Computed values

rhombohedral Mn2Co4AlSn (R-3m, No. 166)
functional: optPBE-vdW
electronic density of states near the Fermi level (within about 0.2 eV): 0.453 states/eV per atom
spin polarization near the Fermi level: 74.83 %
largest local magnetic moment (spin contribution): 2.922 μB